We ran r2SCAN on a (11-20)-oriented surface of rhombohedral CSi3 [R3m, rhombohedral] (5.1 Å film) and found that its density of states within about 0.2 eV of the Fermi energy is 0.371 states/eV per atom.

We ran WC on the (001) surface of Pt3Pd2 [C2/m] (8.7 Å film) and found that its density of states within about 0.2 eV of the Fermi energy is 1.755 states/eV per atom.